r2SCAN+rVV10 run on hydroxylated anatase TiO2(001) at 4.7 terminal OH per 100 Å² after adsorbing 6.2 HF per 100 Å², lateral cell area of 1.28 nm² (remark: a rebuilt layer, which a real surface needn't reach; from a provisional projection) finished: mean ICOHP in the starting surface of the oxygen–titanium back bonds that remain intact, surface O subsequently bonded to 1 added H = -6.32 eV, final-state average ICOHP of the unbroken back bonds to Ti of surface O atoms having 1 added H neighbors = -2.62 eV